Simulation summary

At the transition-state theory on r2SCAN-D4//PBE0-D3(BJ) level, the gas-phase reaction TeH(nPr) → TeH2 + propene (remark: not checked against measurements) shows a log10 of the high-pressure-limit rate constant in s⁻¹ at 200 °C of -6.4, a log10 of the high-pressure-limit rate constant in s⁻¹ at 300 °C of -2.8 and a log10 of the high-pressure-limit rate constant in s⁻¹ at 400 °C of -0.2.
According to ωB97X-D3(BJ), the association complex formed by PtF6 and Si2H6 in the gas phase before they exchange ligands to yield PtHF5 and SiH3SiH2F (triplet electronic state) has a ΔS(298 K, 1 bar) relative to separated reactants of -101.0 J/(mol K), an overall charge on the first reactant's atoms by Hirshfeld (stockholder) partitioning of -0.36 e and a net spin population (α − β) on the first reactant moiety of 1.03.
At the scalar-relativistic ωB97M-V level, a free pair of neutral rubidium and iridium atoms (zero of energy at infinitely separated atoms, lowest electronic state obtained) (remark: not checked against measurements; lacks spin-orbit coupling, which matters here) shows a two-body interaction energy at 1.8 Å separation of 4.092 eV, a two-body interaction energy at 2 Å separation of 0.989 eV, a two-body interaction energy at 2.2 Å separation of -0.467 eV and a two-body interaction energy at 2.4 Å separation of -1.187 eV.
At the B3LYP-D4/C-PCM with 12 explicit outer waters level, [Fe(C3H4N2)2(H2O)4]3+ in water (octahedral, sextet, ligand bound by 2 ring N, protonated at ring N ×2; ligand, in any protonation state: imidazole) shows a mean coordination bond length ⟨Fe–N(ring)⟩ of 2.084 Å, a mean Fe–O(aqua) distance of 2.049 Å, a number of hydrogen bonds donated to outer-sphere water molecules of 9 and a number of hydrogen bonds donated to the solute by outer-shell water molecules of 1.
According to PBEsol + Boltzmann transport with a constant mean free path, C14 Laves phase ZrRu2 (r²SCAN geometry) (remark: not checked against measurements) has a transverse orbital magnetoresistance Δρ/ρ at Bλ = 100 T nm (averaged over three axes) of 4.3 %, a transverse orbital magnetoresistance Δρ/ρ at Bλ = 1000 T nm (averaged over three axes) of 83 %, a longitudinal orbital MR ratio [ρ(B) − ρ(0)]/ρ(0) at Bℓ = 100 T nm, three-axis mean of 2.1 % and a longitudinal orbital MR ratio [ρ(B) − ρ(0)]/ρ(0) at Bℓ = 1000 T nm, three-axis mean of 27 %.
At the HSE06 level, an O vacancy defect neighboring C replacing O (Vac_O–C_O) in bixbyite In2O3 (Ia-3, #206) (charge +1, spin 1/2, about C1 symmetry, nucleus: In with 5 O at 2.12 to 2.23 Å and 1 C at 2.45 Å, 2.45 Å from the atom with the most spin) (remark: this charge is never the stable one) shows a CQ(¹¹⁵In) of 82.8 MHz, an asymmetry parameter of the electric-field-gradient (EFG) tensor of 0.85, a site spin magnetisation (Voronoi-cell integration) of 0.057 electrons, a PAW-sphere s spin population of the atom of 0.013 electrons, a p contribution to the site's PAW-sphere spin magnetisation of 0.023 electrons and an integrated d spin density inside the atomic PAW sphere of 0.016 electrons.
At the transition-state theory on rev-vdW-DF2//r2SCAN+rVV10 level, tetrakis(dimethylamido)hafnium adsorbed on a full inhibitor layer of trimethylamine (bound by NMe3 → C3H8N* + ½ H2; 3.4 per nm²), less one molecule per cell, on clean W(110) (1.48 nm² supercell) (remark: not checked against measurements; with estimated vibrations) shows a log10[k_des,mol (s⁻¹)] at 150 °C of 11.7.
According to r2SCAN+rVV10, the etch step HCl(g) → Cl (held as an anion, near the surface but with no covalent bond to it) + H (on 1 OH) (HCl splitting its H-Cl bond, starting over Al and O) on amorphous Al2O3 surface with an OH density of 7.2 nm⁻² (1.11 nm² surface cell) (remark: one patch of a glass that a learned potential made; the surface is metastable, as it has a lower form) has a zero-point correction to the adsorption energy before reaction of 0.06 eV and a zero-point energy correction to the reaction energy, from separated reactants to product of 0.14 eV.
At the r2SCAN level, a Mg interstitial (Mg_i) in c-Si (charge-state-specific ground-state geometry) shows an Ω_rel for q = +1 with EF at the valence-band maximum of 12.3 Å^3, a relaxation volume ΔV_rel of the +1 charge state, Fermi energy at the conduction band edge of 9.4 Å^3, a biaxial strain coefficient of the formation energy ((001) plane, tensile strain positive) in charge state +1, Fermi energy at the valence-band maximum of -94 meV/% and a slope of defect formation energy vs. tensile strain, uniaxial stress along [110], charge +1, Fermi level at the valence band edge of -44 meV/%.
According to B2GP-PLYP-D3(BJ)//ωB97X-D3(BJ), the gas-phase DEA reaction IrHF2 + e⁻ → IrHF + F⁻ (remark: not checked against measurements; a ground state's spin is unsure) has an Eth (thermochemical, 0 K) of 1.37 eV.
At the r2SCAN level, an In atom (with a share of the trapped electrons; neighbours O at 2.09, 2.10, 2.23 and 2.37 Å; nearest metal In at 2.81 Å; 1.96 Å from the defect) at an O vacancy (charge 0; the missing O was bonded to 2 In and 1 Zn; nearest metals In at 1.7 Å, In at 2.0 Å, Zn at 2.6 Å, Ga at 3.4 Å and Ga at 3.7 Å) in a-InGaZnO4 (remark: not checked against measurements; a learned potential made the glass; with the core hole its sign may differ) shows an initial-state In 1s core-level binding energy shift relative to the In average in the defect-free film of 0.16 eV and a defect-induced initial-state shift in the In 1s binding energy of the same atom of 0.39 eV.
According to PBEsol, an individual Ru atom on the (110) surface of Ir (remark: functionals disagree on its spin) has a nearest-neighbor Ir distance at the lowest-energy site of 2.50 Å, a height above the topmost atom of the clean surface at the most stable adsorption site of 1.25 Å, a q_Bader at the most stable adsorption site of 0.19 e and an abs(ms) of the adatom from Hirshfeld partitioning, lowest-energy adsorption site of 0.85 μB.